{"formula": "NaLa₆Hf₁₀Se₆S₂₀", "sg": "C2/m, No. 12", "xc": "r2SCAN", "volumetric mass density [g/cc]": 6.09, "signed distance to the hull of all other phases (positive above) [meV per atom]": 0, "cohesive energy E_c [eV atom⁻¹]": 5.78, "density of states at the Fermi level [per eV per atom]": 0.29}
{"formula": "BaLaNiPaO6", "sg": "Pc", "xc": "r2SCAN+U", "volumetric mass density [g/cc]": 7.53, "signed distance to the hull of all other phases (positive above) [meV per atom]": 96}